Calculated properties

We ran PET-MAD-S 1.6 (machine-learned potential) on Cu2InGaTe4 (I-42m) (+1.5% biaxial strain in the (001) plane) (remark: without LO-TO splitting) and found that its maximum zone-center phonon frequency (no LO-TO splitting) is 206 1/cm.